Calculated properties

Formula	Symmetry	Functional	Remark	E_mix (ref. Hf2TiS6 and Hf2TiSe6, both C2/m) [meV/atom]
TiHf2Se4S2	C2/m, monoclinic	HSE06+D3(BJ)	doubtful: it includes the strain energy of another functional's geometry	-3.181